Calculated properties

We ran r²SCAN on PdRb₃H₅ (space group P4/mbm, #127) and found that its per-axis rms displacement of Rb atoms from equilibrium at 298 K is 0.191 Å, its per-axis rms displacement of Pd atoms from equilibrium at 298 K is 0.145 Å and its per-axis rms displacement of H atoms from equilibrium at 298 K is 0.239 Å. When Mn₂Na₁₄O₉ (space group P3̄, #147) is calculated with r2SCAN+U, the per-axis rms displacement of Na atoms from equilibrium at 298 K is 0.109 Å, the per-axis rms displacement of Mn atoms from equilibrium at 298 K is 0.086 Å and the per-axis rms displacement of O atoms from equilibrium at 298 K is 0.094 Å. We ran r²SCAN on Cu2CoSiS4 (space group I-42m) and found that its per-axis rms displacement of Cu atoms from equilibrium at 298 K is 0.113 Å, its per-axis rms displacement of Co atoms from equilibrium at 298 K is 0.094 Å, its per-axis rms displacement of Si atoms from equilibrium at 298 K is 0.081 Å and its per-axis rms displacement of S atoms from equilibrium at 298 K is 0.087 Å. When Ba2AuAs (space group Fm-3m) is calculated with r2SCAN+rVV10, the per-axis rms displacement of Ba atoms from equilibrium at 298 K is 0.117 Å, the per-axis rms displacement of Au atoms from equilibrium at 298 K is 0.146 Å and the per-axis rms displacement of As atoms from equilibrium at 298 K is 0.110 Å. We ran r²SCAN on TiMg₆O₈ (space group Fm3̄m, #225) and found that its per-axis rms displacement of Mg atoms from equilibrium at 298 K is 0.069 Å, its per-axis rms displacement of Ti atoms from equilibrium at 298 K is 0.057 Å and its per-axis rms displacement of O atoms from equilibrium at 298 K is 0.065 Å. We ran r²SCAN on Li4OsH6 (space group R-3c) and found that its per-axis rms displacement of Li atoms from equilibrium at 298 K is 0.159 Å, its per-axis rms displacement of Os atoms from equilibrium at 298 K is 0.093 Å and its per-axis rms displacement of H atoms from equilibrium at 298 K is 0.177 Å. When VMg₂F₆ (space group P4₂/mnm, #136) is calculated with r2SCAN+U, the per-axis rms displacement of Mg atoms from equilibrium at 298 K is 0.078 Å, the per-axis rms displacement of V atoms from equilibrium at 298 K is 0.072 Å and the per-axis rms displacement of F atoms from equilibrium at 298 K is 0.096 Å. When tetragonal MgF₂ is calculated with r²SCAN, the per-axis rms displacement of Mg atoms from equilibrium at 298 K is 0.076 Å and the per-axis rms displacement of F atoms from equilibrium at 298 K is 0.091 Å. When CsAgTeS3 (space group P21/c) is calculated with r2SCAN+rVV10, the per-axis rms displacement of Cs atoms from equilibrium at 298 K is 0.163 Å, the per-axis rms displacement of Ag atoms from equilibrium at 298 K is 0.165 Å, the per-axis rms displacement of Te atoms from equilibrium at 298 K is 0.125 Å and the per-axis rms displacement of S atoms from equilibrium at 298 K is 0.140 Å. We ran r2SCAN+rVV10 on VSb3Se8 (space group R-3m) and found that its per-axis rms displacement of V atoms from equilibrium at 298 K is 0.102 Å, its per-axis rms displacement of Sb atoms from equilibrium at 298 K is 0.110 Å and its per-axis rms displacement of Se atoms from equilibrium at 298 K is 0.112 Å. We ran r²SCAN on thiospinel Zr₂CuS₄ and found that its per-axis rms displacement of Cu atoms from equilibrium at 298 K is 0.103 Å, its per-axis rms displacement of Zr atoms from equilibrium at 298 K is 0.091 Å and its per-axis rms displacement of S atoms from equilibrium at 298 K is 0.087 Å. We ran r²SCAN on KSbClF₃ (space group Pbca, #61) and found that its per-axis rms displacement of K atoms from equilibrium at 298 K is 0.161 Å, its per-axis rms displacement of Sb atoms from equilibrium at 298 K is 0.136 Å, its per-axis rms displacement of Cl atoms from equilibrium at 298 K is 0.165 Å and its per-axis rms displacement of F atoms from equilibrium at 298 K is 0.171 Å. When MnYTeO₆ (space group C2/c, #15) is calculated with r2SCAN+U, the per-axis rms displacement of Y atoms from equilibrium at 298 K is 0.070 Å, the per-axis rms displacement of Mn atoms from equilibrium at 298 K is 0.066 Å, the per-axis rms displacement of Te atoms from equilibrium at 298 K is 0.057 Å and the per-axis rms displacement of O atoms from equilibrium at 298 K is 0.080 Å. We ran r²SCAN on Ni₂Zr₉P₄ (space group P4/mbm, #127) and found that its per-axis rms displacement of Zr atoms from equilibrium at 298 K is 0.067 Å, its per-axis rms displacement of Ni atoms from equilibrium at 298 K is 0.078 Å and its per-axis rms displacement of P atoms from equilibrium at 298 K is 0.067 Å. We ran r2SCAN+rVV10 on GdCsSiS₄ (space group P2₁2₁2₁, #19) and found that its per-axis rms displacement of Cs atoms from equilibrium at 298 K is 0.163 Å, its per-axis rms displacement of Gd atoms from equilibrium at 298 K is 0.105 Å, its per-axis rms displacement of Si atoms from equilibrium at 298 K is 0.102 Å and its per-axis rms displacement of S atoms from equilibrium at 298 K is 0.114 Å. When ordered Hf₀.₅Ti₀.₅O₂ (space group P2₁2₁2, #18) is calculated with r²SCAN, the per-axis rms displacement of Hf atoms from equilibrium at 298 K is 0.060 Å, the per-axis rms displacement of Ti atoms from equilibrium at 298 K is 0.071 Å and the per-axis rms displacement of O atoms from equilibrium at 298 K is 0.073 Å. We ran r2SCAN+U on CoBiSeO₆ (space group P3̄1c, #163) and found that its per-axis rms displacement of Bi atoms from equilibrium at 298 K is 0.076 Å, its per-axis rms displacement of Co atoms from equilibrium at 298 K is 0.057 Å, its per-axis rms displacement of Se atoms from equilibrium at 298 K is 0.056 Å and its per-axis rms displacement of O atoms from equilibrium at 298 K is 0.079 Å. When ordered Hf₀.₅Zr₀.₅O₂ (space group I4₁md, #109) is calculated with r²SCAN, the per-axis rms displacement of Hf atoms from equilibrium at 298 K is 0.060 Å, the per-axis rms displacement of Zr atoms from equilibrium at 298 K is 0.063 Å and the per-axis rms displacement of O atoms from equilibrium at 298 K is 0.075 Å. We ran r²SCAN on B-type Sc2O3 (space group C2/m) and found that its per-axis rms displacement of Sc atoms from equilibrium at 298 K is 0.067 Å and its per-axis rms displacement of O atoms from equilibrium at 298 K is 0.075 Å. We ran r²SCAN on Na3SbO4 (space group P2/c) and found that its per-axis rms displacement of Na atoms from equilibrium at 298 K is 0.113 Å, its per-axis rms displacement of Sb atoms from equilibrium at 298 K is 0.062 Å and its per-axis rms displacement of O atoms from equilibrium at 298 K is 0.079 Å. We ran r2SCAN+rVV10 on SnCs₂S₃ (space group C2/m, #12) and found that its per-axis rms displacement of Cs atoms from equilibrium at 298 K is 0.182 Å, its per-axis rms displacement of Sn atoms from equilibrium at 298 K is 0.143 Å and its per-axis rms displacement of S atoms from equilibrium at 298 K is 0.177 Å. We ran r2SCAN+rVV10 on MgZnSe2 (space group Cm) and found that its per-axis rms displacement of Mg atoms from equilibrium at 298 K is 0.121 Å, its per-axis rms displacement of Zn atoms from equilibrium at 298 K is 0.120 Å and its per-axis rms displacement of Se atoms from equilibrium at 298 K is 0.108 Å. When delafossite RhCuO₂ is calculated with r²SCAN, the per-axis rms displacement of Cu atoms from equilibrium at 298 K is 0.107 Å, the per-axis rms displacement of Rh atoms from equilibrium at 298 K is 0.059 Å and the per-axis rms displacement of O atoms from equilibrium at 298 K is 0.072 Å. We ran r²SCAN on AuBaSeF (space group Cmme, #67) and found that its per-axis rms displacement of Ba atoms from equilibrium at 298 K is 0.108 Å, its per-axis rms displacement of Au atoms from equilibrium at 298 K is 0.143 Å, its per-axis rms displacement of Se atoms from equilibrium at 298 K is 0.121 Å and its per-axis rms displacement of F atoms from equilibrium at 298 K is 0.122 Å. When Ta₂ZnO₆ (space group P321, #150) is calculated with r²SCAN, the per-axis rms displacement of Zn atoms from equilibrium at 298 K is 0.078 Å, the per-axis rms displacement of Ta atoms from equilibrium at 298 K is 0.056 Å and the per-axis rms displacement of O atoms from equilibrium at 298 K is 0.071 Å. When Ni₂CaO₄ (space group P2/c, #13) is calculated with r2SCAN+U, the per-axis rms displacement of Ca atoms from equilibrium at 298 K is 0.080 Å, the per-axis rms displacement of Ni atoms from equilibrium at 298 K is 0.061 Å and the per-axis rms displacement of O atoms from equilibrium at 298 K is 0.078 Å. When NbZrP (space group Pnma, #62) is calculated with r²SCAN, the per-axis rms displacement of Zr atoms from equilibrium at 298 K is 0.059 Å, the per-axis rms displacement of Nb atoms from equilibrium at 298 K is 0.053 Å and the per-axis rms displacement of P atoms from equilibrium at 298 K is 0.063 Å. We ran r²SCAN on Ca₅P₈ (space group C2/m, #12) and found that its per-axis rms displacement of Ca atoms from equilibrium at 298 K is 0.099 Å and its per-axis rms displacement of P atoms from equilibrium at 298 K is 0.084 Å. We ran r2SCAN+U on RhFeSr₃O₆ (space group R3̄c, #167) and found that its per-axis rms displacement of Sr atoms from equilibrium at 298 K is 0.074 Å, its per-axis rms displacement of Fe atoms from equilibrium at 298 K is 0.067 Å, its per-axis rms displacement of Rh atoms from equilibrium at 298 K is 0.055 Å and its per-axis rms displacement of O atoms from equilibrium at 298 K is 0.082 Å. We ran r²SCAN on Sn₂Y (space group Cmcm, #63) and found that its per-axis rms displacement of Y atoms from equilibrium at 298 K is 0.086 Å and its per-axis rms displacement of Sn atoms from equilibrium at 298 K is 0.098 Å. We ran r²SCAN on ZrF4 (space group P21/c) and found that its per-axis rms displacement of Zr atoms from equilibrium at 298 K is 0.062 Å and its per-axis rms displacement of F atoms from equilibrium at 298 K is 0.096 Å. When MnSb₂F₁₂ (space group P1̄, #2) is calculated with r2SCAN+U+rVV10, the per-axis rms displacement of Mn atoms from equilibrium at 298 K is 0.119 Å, the per-axis rms displacement of Sb atoms from equilibrium at 298 K is 0.109 Å and the per-axis rms displacement of F atoms from equilibrium at 298 K is 0.144 Å.